DFT-LDA gives orthorhombic AlGaSb2 [Pmm2, #25] a polycrystalline longitudinal sound velocity of 4.447 km/s, a transverse wave speed cT in a polycrystalline solid of 2.518 km/s and a Debye temperature from elastic constants of 274.5 K.
GGA-PBEsol gives orthorhombic ZnMg2Cu3Ir6 [Cmm2, #35] (remark: doubtful: it relaxed to a cell whose proportions differ from the given one's by over 8%) a polycrystalline longitudinal sound velocity of 4.626 km/s, a transverse wave speed cT in a polycrystalline solid of 2.576 km/s and a Debye temperature from elastic constants of 355.4 K.
GGA-PBEsol predicts that orthorhombic Al3P2As [Imm2, #44] has a polycrystalline longitudinal sound velocity of 7.026 km/s, a transverse wave speed cT in a polycrystalline solid of 3.923 km/s and a Debye temperature from elastic constants of 469.4 K.
Experiment gives TiN (Fm-3m) a longitudinal speed of sound of 9.4 km/s (Brillouin scattering) and a transverse speed of sound of 5.72 km/s (Brillouin scattering). Experiment gives TiN (rock-salt (B1), Fm-3m) a Debye temperature of 636 K. PET-OMAD-S (machine-learned potential) predicts that cubic TiN [Pm-3m, #221] has a polycrystalline longitudinal sound velocity of 8.457 km/s, a transverse wave speed cT in a polycrystalline solid of 4.336 km/s and a Debye temperature from elastic constants of 643.5 K.
GGA-PBEsol predicts that orthorhombic Al4CuTi [Amm2, #38] has a polycrystalline longitudinal sound velocity of 7.173 km/s, a transverse wave speed cT in a polycrystalline solid of 4.233 km/s and a Debye temperature from elastic constants of 569.4 K.
PET-OMat-S (machine-learned potential) predicts that cubic ZnNiHfMg [F-43m, #216] has a polycrystalline longitudinal sound velocity of 4.428 km/s, a transverse wave speed cT in a polycrystalline solid of 2.333 km/s and a Debye temperature from elastic constants of 308.1 K.
GGA-PBEsol gives triclinic Cd3ZnBe2Te6 [P1, #1] a polycrystalline longitudinal sound velocity of 3.652 km/s, a transverse wave speed cT in a polycrystalline solid of 1.941 km/s and a Debye temperature from elastic constants of 211.4 K.
GGA-PBEsol predicts that monoclinic Pb2Au2LiNaTe4 [P2, #3] has a polycrystalline longitudinal sound velocity of 2.274 km/s, a transverse wave speed cT in a polycrystalline solid of 1.107 km/s and a Debye temperature from elastic constants of 120.0 K.
PET-OMat-S (machine-learned potential) gives cubic RuTaLiGe [F-43m, #216] a polycrystalline longitudinal sound velocity of 5.202 km/s, a transverse wave speed cT in a polycrystalline solid of 2.833 km/s and a Debye temperature from elastic constants of 387.5 K.
GGA-PBEsol gives CaCu2 [Imma] a polycrystalline longitudinal sound velocity of 4.509 km/s, a transverse wave speed cT in a polycrystalline solid of 2.357 km/s and a Debye temperature from elastic constants of 301.1 K.
GGA-PBEsol predicts that Fe4Al3GaGe4 [I4mm] has a polycrystalline longitudinal sound velocity of 6.186 km/s, a transverse wave speed cT in a polycrystalline solid of 3.515 km/s and a Debye temperature from elastic constants of 483.0 K.
HSE predicts that tetragonal Pt4VTa3 [I4/mmm, #139] has a polycrystalline longitudinal sound velocity of 5.040 km/s, a transverse wave speed cT in a polycrystalline solid of 2.834 km/s and a Debye temperature from elastic constants of 376.4 K.
DFT-LDA gives cubic BiInMg [F-43m, #216] a polycrystalline longitudinal sound velocity of 2.976 km/s, a transverse wave speed cT in a polycrystalline solid of 1.412 km/s and a Debye temperature from elastic constants of 156.5 K.
PET-OMAD-S (machine-learned potential) gives cubic VGaBa2O6 [Fm-3m, #225] a polycrystalline longitudinal sound velocity of 6.496 km/s, a transverse wave speed cT in a polycrystalline solid of 3.686 km/s and a Debye temperature from elastic constants of 530.6 K.
SevenNet-0 (machine-learned potential) gives NaKTe [F-43m] a polycrystalline longitudinal sound velocity of 2.755 km/s, a transverse wave speed cT in a polycrystalline solid of 1.195 km/s and a Debye temperature from elastic constants of 117.2 K.
GGA-PBEsol predicts that monoclinic Ga4Ni4ScMgLa2 [C2/m, #12] has a polycrystalline longitudinal sound velocity of 4.334 km/s, a transverse wave speed cT in a polycrystalline solid of 1.939 km/s and a Debye temperature from elastic constants of 249.8 K.
GGA-PBEsol predicts that Sc6ZnHg2Al3 [Cmmm] has a polycrystalline longitudinal sound velocity of 4.777 km/s, a transverse wave speed cT in a polycrystalline solid of 2.512 km/s and a Debye temperature from elastic constants of 311.0 K.
PET-MAD-S 1.6 (machine-learned potential) predicts that cubic PdMoTiZr [F-43m, #216] has a polycrystalline longitudinal sound velocity of 5.397 km/s, a transverse wave speed cT in a polycrystalline solid of 2.955 km/s and a Debye temperature from elastic constants of 381.8 K.
GGA-PBEsol predicts that WNi2Pt2 [C2/m] has a polycrystalline longitudinal sound velocity of 5.025 km/s, a transverse wave speed cT in a polycrystalline solid of 2.567 km/s and a Debye temperature from elastic constants of 361.9 K.
MACE-MPA-0 (machine-learned potential) gives cubic Ag4AlCa [F-43m, #216] a polycrystalline longitudinal sound velocity of 3.495 km/s, a transverse wave speed cT in a polycrystalline solid of 1.581 km/s and a Debye temperature from elastic constants of 193.4 K.
PET-MAD-S 1.6 (machine-learned potential) predicts that cubic Hg3BeS4 [P-43m, #215] has a polycrystalline longitudinal sound velocity of 3.737 km/s, a transverse wave speed cT in a polycrystalline solid of 1.848 km/s and a Debye temperature from elastic constants of 218.6 K.
PET-MAD-S 1.6 (machine-learned potential) gives ZnSnF6 [Fm-3m] a polycrystalline longitudinal sound velocity of 5.824 km/s, a transverse wave speed cT in a polycrystalline solid of 2.905 km/s and a Debye temperature from elastic constants of 387.1 K.
PET-OMAD-S (machine-learned potential) predicts that cubic Mo3V [Fm-3m, #225] has a polycrystalline longitudinal sound velocity of 6.054 km/s, a transverse wave speed cT in a polycrystalline solid of 2.938 km/s and a Debye temperature from elastic constants of 401.2 K.
GGA-PBEsol predicts that monoclinic V4Ni5ZnO16 [C2/m, #12] has a polycrystalline longitudinal sound velocity of 6.761 km/s, a transverse wave speed cT in a polycrystalline solid of 3.575 km/s and a Debye temperature from elastic constants of 545.1 K.
GGA-PBEsol gives orthorhombic Cu2Y3 [Cmmm, #65] a polycrystalline longitudinal sound velocity of 3.966 km/s, a transverse wave speed cT in a polycrystalline solid of 1.998 km/s and a Debye temperature from elastic constants of 234.1 K.
PET-OMat-S (machine-learned potential) gives cubic CoIrMnGe [F-43m, #216] a polycrystalline longitudinal sound velocity of 4.835 km/s, a transverse wave speed cT in a polycrystalline solid of 2.396 km/s and a Debye temperature from elastic constants of 338.4 K.
PET-MAD-S 1.6 (machine-learned potential) gives NaIn2GaF6 [Fm-3m] a polycrystalline longitudinal sound velocity of 3.987 km/s, a transverse wave speed cT in a polycrystalline solid of 1.943 km/s and a Debye temperature from elastic constants of 264.3 K.
GGA-PBEsol gives orthorhombic GaZn2La3 [Cmmm, #65] a polycrystalline longitudinal sound velocity of 3.582 km/s, a transverse wave speed cT in a polycrystalline solid of 1.918 km/s and a Debye temperature from elastic constants of 217.4 K.
MACE-MPA-0 (machine-learned potential) predicts that cubic Al4NbZr [F-43m, #216] has a polycrystalline longitudinal sound velocity of 7.480 km/s, a transverse wave speed cT in a polycrystalline solid of 4.257 km/s and a Debye temperature from elastic constants of 548.8 K.
MACE-MPA-0 (machine-learned potential) predicts that cubic NiPd7 [Fm-3m, #225] has a polycrystalline longitudinal sound velocity of 4.468 km/s, a transverse wave speed cT in a polycrystalline solid of 2.205 km/s and a Debye temperature from elastic constants of 299.1 K.
r²SCAN gives orthorhombic Ag4CuRh [Pmmm, #47] a polycrystalline longitudinal sound velocity of 4.098 km/s, a transverse wave speed cT in a polycrystalline solid of 1.867 km/s and a Debye temperature from elastic constants of 249.9 K.
GGA-PBEsol gives orthorhombic AgCu2Hf3 [Cmm2, #35] a polycrystalline longitudinal sound velocity of 4.176 km/s, a transverse wave speed cT in a polycrystalline solid of 2.192 km/s and a Debye temperature from elastic constants of 282.8 K.